When cubic NaAu3MnTe4 (#215) is calculated with PBEsol, the ΔHf is -0.11 eV/atom.
We ran r2SCAN+D3(BJ) on trigonal ordered NbMoS2.5Se1.5 (#156) (at 3 GPa) and found that its mean atomic volume is 18.3 Å3/atom.
When monoclinic C12Cl8N4Se2 (#12) is calculated with rVV10 (remark: without LO-TO splitting), the top zone-centre optical mode is 1477 cm-1.
When monoclinic ordered Sn0.45Ge0.15Si0.4 (#5) (+1% uniaxial strain along [001]) is calculated with r2SCAN, the energy relative to the unstrained structure is 0.646 meV per atom and the stress along the uniaxial loading direction (positive for tension) is 0.812 GPa.